Simulation summary

## Li4Sc3Te8Y in C2/m
HSE06 results
average of the 8 shortest interatomic distances from the Y site: 3.139 Å

## LiO6RuY2 in P2_1/c
r²SCAN results
average of the 8 shortest interatomic distances from the Y site: 2.417 Å